Computed values

- Rb2SeBr4 in I4/mmm, #139: optB88-vdW lowest Γ-point phonon frequency excluding acoustic modes (imaginary reported as negative) 23.23 cm⁻¹
- Ti2PtSi2 in Immm, #71: HSE06 hybrid DFT V/N 15 Å^3/atom
- Mg5Pd in P4/mmm, #123: MACE-MPA-0 (machine-learned potential) formation energy -0.3 eV/atom
- TiSiC2 in R3m, #160, at a pressure of 4.5 GPa: r2SCANh calculated E_g 2.1 eV
- Hf2Zr2O in P4/mmm: DFT (PBEsol) elastic stiffness c33 221.7 GPa, elastic stiffness c44 88.38 GPa, orientationally averaged unscreened plasma frequency 4.863 eV, intraband plasma energy for polarisation parallel to the basal plane 4.846 eV, ħω_p,c 4.899 eV, directionally averaged resistivity–mean free path product 10.62 10⁻¹⁶ Ω m²
- SrTi2C2 in I4/mmm, #139: HISS calculated E_g 0.0 eV
- K2Ba2BiSb in P-4m2, #115, (100)-plane biaxial strain: -2.25%: DFT (PBEsol) calculated min. direct gap 0.926 eV
- LaTi2Ga2 in I4/mmm, #139: LAK (remark: doubtful: it includes the strain energy of another functional's geometry) formation energy -0.5 eV/atom
- AlTe (aluminum monotelluride) in Fmm2, #42: optPBE-vdW V/N 33 Å^3/atom
- Ba3SrI4Br4 in Pm: r2SCAN meta-GGA m_h* (harmonic average over directions) 0.914 mₑ, highest zone-center phonon frequency of the computed cell 125.5 cm⁻¹, ΔE_mix vs. Pnma BaIBr and Pnma SrIBr 3.504 meV per atom
- In3BP2As2 in Amm2, #38: HSE06 hybrid DFT calculated min. direct gap 0.169 eV
- Sn2HfS3Se3 in P3m1: PET-OMat-S+D3(BJ) (machine-learned potential) elastic stiffness c44 9.78 GPa, Hill-averaged Poisson ratio 0.254
- ordered Ba0.5Sr0.5Te in R3m, #160: DFT (PBEsol) calculated E_g 1.6 eV
- HfTi2IrAu2Al3 in Amm2, #38: TM formation energy -0.6 eV/atom
- A-lanthanum oxide, applied [1-100]–[0001] shear of +5.4%: HSE06 hybrid DFT calculated min. direct gap 5.404 eV [observed: La2O3 (C-form, Ia-3): optical gap = 5.6 eV (film, onset of strong absorption, UV absorption edge)]
- SrZn2GaSn in Imm2, #44: r2SCAN meta-GGA formation energy -0.4 eV/atom